gas-phase adduct of Ta(OH)Cl$_{4}$ with H$_{2}$O preceding protonolysis to Ta(OH)$_{2}$Cl$_{3}$ and HCl, in the singlet electronic state; ωB97M-V//ωB97X-D3(BJ) (remark: not checked against measurements); enthalpy relative to the separated reactants at 298 K -78.8 kJ/mol
initially bare Mo(100), then modified (added S: 7.6 per nm²), recoil ejection of Mo from the surface, kick along the outward normal to the Mo atom, which has 9 Mo-Mo and 4 Mo-S bonds to the surface and lies 1.25 Å below the highest atom, 0.79 nm² cell at 0 K; PBEsol on r2SCAN geometries (remark: the same calculation in r2SCAN missed its lab check on differences between elements' cohesive energies); unrelaxed removal energy of neutral Mo (all atoms fixed) 8.67 eV
monoclinic ZrO2 [P21/c], N on O's site next to Si on Zr's site, charge +2, spin 1/2, on the O site with 3 Zr at a mean 2.09 Å, about C1 symmetry, nucleus: Zr with 6 O at 2.05 to 2.28 Å and 1 N at 2.24 Å, 2.24 Å from the atom with the most spin; DD-PBE0 on HSE06 geometries (remark: the isotropic part is numerically unsure by about 3 MHz; the isotropic part lacks core polarization); a$_{iso}$(⁹¹Zr) 5.80 MHz
gas-phase dissociative ionization e⁻ + VHEt3 → VHEt2 + C2H5⁺ + 2 e⁻; r2SCAN-D4//ωB97X-D3(BJ) (remark: not checked against measurements); thermodynamic energy threshold E$_{thr}$ at 0 K 10.09 eV
Si vacancy with added 3 H near the interface of pseudomorphic Si0.75Ge0.25 on Si(001), 3.4 Å deep in Si$_{0.75}$Ge$_{0.25}$, measured from interface 1; hybrid DFT (HSE06) (remark: one site in one model; this method missed its lab check); isotropic 29Si hyperfine parameter at the most spin-polarized atom in charge state 0 -280.0 MHz
monoclinic hafnium oxide [P2$_{1}$/c, #14], substitutional W on the Hf site complexed with substitutional Ca on the Hf site, charge -2, spin 1, about C1 symmetry, nucleus: Hf with 7 O at 2.06 to 2.25 Å, 3.41 Å from the atom with the most spin; hybrid DFT (HSE06) (remark: hardly checked against measurements for such a metal; the isotropic part lacks core polarization); ¹⁷⁷Hf isotropic hyperfine parameter a$_{iso}$ 7.09 MHz; ¹⁷⁷Hf dipolar HFC A$_{dip}$ (A∥ = A$_{iso}$ + 2A_dip) -0.22 MHz
GaAs (gallium arsenide) [F$\bar{4}$3m, #216], Ge substituting for As at the As-core 60° perfect dislocation, Burgers vector 1/2⟨110⟩, line along ⟨110⟩, glide plane (111), core structure: glide set, with a 5/7 ring and a single period, one defect per 16.0 Å of line; DFT (r2SCAN); distance between germanium and its closest atom in the bulk, charge -1 2.40 angstrom; q_Löwdin(Ge), bulk, defect charge -1 -0.16 e
organosilicate glass (SiCOH) with CH3/Si = 1 (Si$_{22}$C$_{22}$O$_{33}$H$_{66}$ model), reaction Si-CH3 + CH3OH → Si-OCH3 + CH4 of one molecule with one Si-CH3 bond, lowest located in a site search for this bond type; r2SCAN+rVV10 (remark: barely checked against measurements; the glass is a bond-switching model; probably about 0.2 eV too low, to judge by coupled cluster on molecules); ΔE‡ (relative to the separated gas molecule and glass) 1.43 eV
MFM capacitor at V = 0 (film: Pca21 Hf$_{0.5}$Zr$_{0.5}$O$_{2}$ (001), both electrodes: Ti (0001)), hcp titanium strained onto a cation-ordered film of 8 cation planes, sharp-interface monodomain model, polarization relative to the cubic CaF₂-type structure; RPBE on r2SCAN+rVV10 geometries (remark: the same calculation in HSE06 missed its lab check; the film became distorted at an interface); electron SBH at the interface on the tail side of the polarization vector 0.85 eV; Φ$_{n}$ (P pointing toward the interface) 0.38 eV; p-type Schottky barrier with polarisation pointing away from the interface 3.27 eV; φ$_{Bp}$ at the interface where P points from the film into the electrode 3.74 eV
P diffusion into the Si-terminated CoSi$_{2}$(111) surface, phosphorus at 2.0 atoms per nm², moving from its lowest energy minimum at depths up to 2.58 Å to its lowest at depths of 2.58 to 5.16 Å; rev-vdW-DF2 (remark: not checked against measurements; the thin clean slab is slightly more stable with its upper planes slid; metastable, as a structure with a displaced host atom lies over 1 eV lower; a whole plane shifted sideways, so it may depend on the slab's size; a lower minimum on the outer side makes the barrier from there higher; the saddle leads to a state with a displaced host atom; not the effective barrier, as the route passes a lower minimum that would trap the atom); E$_{TS}$ − E$_{IS}$ without zero-point energy 0.60 eV
gas-phase ligand exchange Ru(EtCp)(dmpd) + AlCl3 → Ru(EtCp)Cl + Al(dmpd)Cl2, dmpd: 2,4-dimethylpentadienyl; PBE0-D3(BJ)//ωB97X-D3(BJ) (remark: not checked against measurements); Δ$_{r}$H(298 K) 161.4 kJ/mol
low quartz (silica), oxygen divacancy, total spin moment of 0 μB in the +2 charge state and 1 μB in the +1 charge state; hybrid DFT (HSE06) (remark: one charge is never the lowest (negative U); an unsure charge correction); ε(2+/+) − E$_{v}$ 3.59 eV; E$_{c}$ − ε(2+/+) 4.24 eV
bixbyite indium oxide [Ia$\bar{3}$, #206], substitutional Os on the In site, charge +1, spin 1, on the In site with 6 O at a mean 2.18 Å, about Ci symmetry, nucleus: In with 6 O at 2.11 to 2.22 Å, 3.83 Å from the atom with the most spin, mean of 2 alike; hybrid DFT (HSE06); ¹¹⁵In nuclear quadrupole coupling constant -140 MHz; η 0.30; spin density integrated over the atom's Voronoi cell 0.003 electrons; s-orbital spin population in the atom's PAW sphere 0.002 electrons; p contribution to the site's PAW-sphere spin magnetisation 0.002 electrons; integrated d spin density inside the atomic PAW sphere 0.001 electrons
bare Si0.5Ge0.5(100), with buckled dimers (p(2×2)), Si atom (in H6NSi2; bonded to 3 H and N; one of 2 alike) of reacted trisilylamine (split into SiH3 (on Ge) and H6NSi2 (on Si)), coverage 0.82 per nm²; HSE06 ΔSCF on r2SCAN+rVV10 geometries (remark: its lab check passed, but had no case like this; one random arrangement of the alloy; other products may be lower); Si 2p3/2 binding energy (referenced to the vacuum level of the adsorbate-free surface, calibrated to one measured line) 105.67 eV; Si 2p3/2 core-level shift with respect to the substrate line 1.44 eV
an As vacancy with added F near the interface of Al2O3 on In-terminated InAs(001), 2.0 Å into the InAs from interface 1, the upper cation-terminated (001) face of InAs against Al2O3; DFT (r2SCAN) (remark: one site in one model; one charge is only metastable; includes a wider rearrangement of the stack; its depth differs with its charge; the same calculation in HSE06 missed its lab check); ε(+2/+1) − E$_{VBM}$, InAs 0.53 eV; ε(+2/0) − E$_{VBM}$, InAs 0.38 eV; ε(+1/0) − E$_{VBM}$, InAs 0.23 eV
amorphous In-Ga-Zn oxide (In:Ga:Zn = 1:1:2), Zn atom (bonded to 4 O; 3.83 Å from the defect) at an O vacancy (charge +2; the missing O was bonded to 2 In and 2 Zn; nearest metals Zn at 1.8 Å, In at 2.3 Å, In at 2.3 Å, Zn at 2.8 Å and Ga at 3.3 Å); LAK on r2SCAN geometries (remark: such values missed their lab check; a learned potential made the glass); ⁶⁷Zn NQCC (C_Q) 6.5 MHz
hexagonal gallium nitride, substitutional Cd on the Ga site complexed with substitutional Cd on the Ga site, ground-state structure at each charge state q; DD-r2SCAN (remark: the spin is unsure; not checked against measurements); lowest principal elastic dipole moment at charge +1 and E$_{F}$ = E$_{v}$ (positive sign: defect expands the lattice) 19.1 eV; intermediate principal value of the force dipole tensor (elastic dipole, positive for dilation of the crystal) in the +1 charge state, E$_{F}$ at the valence band top 20.5 eV; largest principal value of the elastic dipole tensor in charge state +1 with the Fermi level at the VBM (positive for lattice expansion) 28.8 eV
the gas-phase dissociation Te(OH)(OtBu) → Te(OH) + OtBu; ωB97M-V//ωB97X-D3(BJ) (remark: not checked against measurements); ΔE$_{diss}$(0 K) 2.41 eV
SiH2I2 adsorbed on Ru/Si-terminated CsCl-type RuSi(110) precovered with 14.4 Si per nm², 0.97 nm² cell; optB88-vdW//rev-vdW-DF2 (remark: the same calculation in rev-vdW-DF2 missed its lab check on clean surfaces; it may split as it lands; it binds differently on the clean surface); E$_{ads}$ − E$_{ads}$(clean surface), positive if weaker 1.07 eV
hexagonal boron nitride, substitutional Be on the B site complexed with substitutional Al on the B site, at the measured lattice, charge +1, spin 1, about C1 symmetry, nucleus: Al with 4 N at 1.77 to 2.01 Å, part of the defect, 1.79 Å from the atom with the most spin; DD-PBE0 on HSE06 geometries (remark: the isotropic part lacks core polarization); ²⁷Al isotropic hyperfine coupling constant -23.6 MHz; axial part b of the aluminum-27 hyperfine interaction (A∥ = A$_{iso}$ + 2b) 1.96 MHz
elementary step Mo(NH$_{2}$)(PF$_{3}$)$_{3}$* → Mo(NH$_{2}$)(PF$_{3}$)$_{2}$* + PF$_{3}$* on the Mo/N termination of β-Mo$_{2}$N(001); harmonic transition-state theory on r2SCAN+rVV10//rev-vdW-DF2 (remark: the same calculation in rev-vdW-DF2 missed its lab check on barriers; further bonds break past the saddle); log10 of the forward rate constant in s⁻¹ at 200 °C 2.3; log10 of the forward rate constant in s⁻¹ at 300 °C 4.0; log10 of the forward rate constant in s⁻¹ at 400 °C 5.2; lg(k$_{rev}$/s⁻¹) at 300 °C, site-normalised, unit coverages 6.0
oxo-transfer reaction Pt(CH$_{2}$CHCH$_{2}$)$_{2}$ + N$_{2}$O → PtO(CH$_{2}$CHCH$_{2}$)$_{2}$ + N$_{2}$ in the gas phase; transition-state theory with Eckart tunneling on ωB97M-V//ωB97X-D3(BJ) (remark: this method missed its lab check on rates; a far lower saddle may exist); high-pressure-limit log₁₀(reaction efficiency per collision) at 100 °C -30.5; high-pressure-limit log₁₀(reaction efficiency per collision) at 200 °C -24.6; high-pressure-limit log₁₀(reaction efficiency per collision) at 300 °C -20.8; high-pressure-limit log₁₀(reaction efficiency per collision) at 400 °C -18.1
elementary step SiH$_{2}$Cl$_{2}$* → SiHCl$_{2}$* + H* on the Si termination of NbSi$_{2}$(10$\bar{1}$2) at 5.2 nm⁻² I precoverage, A = 1.53 nm²; harmonic transition-state theory on RPBE//rev-vdW-DF2 (remark: the layer rearranges into a higher form than its reference, and a lower one may exist; the barrier may be far too high, as the top wasn't joined to the reactant; any barrier to entering the layer is left out; no saddle, as the path falls straight to the products); log10 γ (reaction probability per gas-phase collision with the surface, no blocking by the layer, 300 °C) -13.5
crystalline HfF$_{4}$ [C2/c], etch reaction HfF4(s) + 3 Hacnac(g) → HfF(acnac)3(g) + 3 HF(g) (acnac = 4-iminopent-2-en-2-olate); r2SCAN+rVV10; overall reaction energy, normalized per atom removed 2.99 eV